DFT results

| crystal | method | remark | result |
|---|---|---|---|
| amorphous HfO2 with an Ir3Rh metal gate | r2SCAN with HSE06 band edges | a learned potential made the glass; doubtful | E_F − E_v at the interface 3.12 eV |
| Co2B(211) on TmAu(100) | r2SCAN+rVV10 | - | work of separation W_sep 4.21 J/m²; minimum atom–atom distance between film and substrate 2.60 angstrom; interfacial contact potential 1.44 eV |
| AlNbO4(20-1)/TiO2(100) [P42/mnm] junction | r2SCAN+rVV10 with HSE06 band edges | - | valence-band offset (AlNbO4 minus TiO2) 0.893 eV; conduction-band offset (AlNbO4 minus TiO2) 2.63 eV |
| Cu(110) deposited on Rb2TeCl6(110) | r2SCAN+rVV10 with HSE06 band edges | this method failed a lab check: a barrier's change between two metals on one substrate | E_c − E_F at the interface 0.0784 eV; E_F − E_v at the interface 3.00 eV |
| InGaAs2(100) [zincblende (110)] on MgTiO3(10-14) | r2SCAN+rVV10 | - | work of separation W_sep 0.618 J/m²; minimum atom–atom distance between film and substrate 2.18 angstrom; dipole-induced potential shift at the interface 0.288 eV |
| SiC(110) [F-43m] on La2Hf2O7(110) | r2SCAN+rVV10 | - | work of separation W_sep 1.39 J/m²; minimum atom–atom distance between film and substrate 1.67 angstrom; dipole-induced potential shift at the interface 1.46 eV |
| monolayer WSSe (S side down) on RuO2(110) | r2SCAN+rVV10 with HSE06 band edges | this method failed a lab check: a barrier's change between two contacts, against spectra | E_c − E_F at the interface 1.38 eV; E_F − E_v at the interface 0.546 eV |
| TiGa3(001) deposited on Mg2NF(001) | r2SCAN+rVV10 with HSE06 band edges | this method failed a lab check: a barrier's change between two metals on one substrate | E_c − E_F at the interface 1.46 eV; E_F − E_v at the interface 2.21 eV |
| Li2Se(110) on LiAlGe(110), lattice match 2 | r2SCAN+rVV10 | - | work of separation W_sep 0.456 J/m²; minimum atom–atom distance between film and substrate 2.55 angstrom; dipole-induced potential shift at the interface -0.790 eV |
| VH2(111) on InF3(0001) | r2SCAN+rVV10 | this method failed a lab check: work of separation | work of separation W_sep 0.581 J/m² |
| Ge(100) on NaInS2(10-14) | r2SCAN+rVV10 | - | work of separation W_sep 0.700 J/m²; minimum atom–atom distance between film and substrate 2.48 angstrom; dipole-induced potential shift at the interface 1.05 eV |
| La2Pd2O5(100)/MoSe2(0001) junction | r2SCAN+rVV10 with HSE06 band edges | - | valence-band offset (La2Pd2O5 minus MoSe2) -0.415 eV; conduction-band offset (La2Pd2O5 minus MoSe2) 1.04 eV |
| Ta3S2(010) on SrTa2O6(100) | r2SCAN+rVV10 | - | minimum atom–atom distance between film and substrate 2.10 angstrom; dipole-induced potential shift at the interface 0.674 eV |
| Ca2Al2O5(010) on ferroelectric orthorhombic HfO2(110) | r2SCAN+rVV10 | - | work of separation W_sep 2.36 J/m²; minimum atom–atom distance between film and substrate 1.80 angstrom; dipole-induced potential shift at the interface 0.573 eV |
| La2O2S(01-11) on La2SiO5(10-1) | r2SCAN+rVV10 | - | work of separation W_sep 0.868 J/m²; minimum atom–atom distance between film and substrate 2.49 angstrom; dipole-induced potential shift at the interface -0.122 eV |
| Ca2AsI(10-14) on La2SiO5(010) | r2SCAN+rVV10 | - | work of separation W_sep 0.801 J/m²; minimum atom–atom distance between film and substrate 2.14 angstrom; dipole-induced potential shift at the interface 0.318 eV |
| YbIn(110) on TiO2(101) [I41/amd] | r2SCAN+rVV10 | - | minimum atom–atom distance between film and substrate 2.16 angstrom; dipole-induced potential shift at the interface -1.39 eV |
| Pm-3m HfRu(100) on I222 Ag2BaSnS4(001) | r2SCAN+rVV10 with HSE06 band edges | this method failed a lab check: a barrier's change between two metals on one substrate | E_c − E_F at the interface 0.588 eV; E_F − E_v at the interface 0.732 eV |
| C2/m Ni3Sn4(20-1) on Cmce Ga(111) | r2SCAN+rVV10 | - | work of separation W_sep 2.16 J/m²; minimum atom–atom distance between film and substrate 2.34 angstrom; interfacial contact potential 0.0482 eV |
| Zn(0001) on Y4C5(010) | r2SCAN+rVV10 | - | work of separation W_sep 1.93 J/m²; minimum atom–atom distance between film and substrate 2.00 angstrom; interfacial contact potential 1.16 eV |
| interface of SrHfO3 with SrxPb1−xHfO3 (x = 0.5) grown on SrHfO3(001) | a dielectric-dependent hybrid with spin–orbit coupling | this method failed a lab check: barrier for electrons | conduction-band offset (Sr0.5Pb0.5HfO3 minus SrHfO3) -0.960 eV |
| Bi2O2Se(112) on Ca2GeO4(100) | r2SCAN+rVV10 | - | work of separation W_sep 1.36 J/m²; minimum atom–atom distance between film and substrate 2.29 angstrom; dipole-induced potential shift at the interface 1.58 eV |
| Li2PdO2(001)/As2Te3(100) junction | r2SCAN+rVV10 with HSE06 band edges | - | valence-band offset (Li2PdO2 minus As2Te3) -0.543 eV; conduction-band offset (Li2PdO2 minus As2Te3) 2.04 eV |
| LaBr3(10-10) on TiO2(101) [P42/mnm] | r2SCAN+rVV10 | - | work of separation W_sep 0.695 J/m²; minimum atom–atom distance between film and substrate 2.44 angstrom; dipole-induced potential shift at the interface 0.411 eV |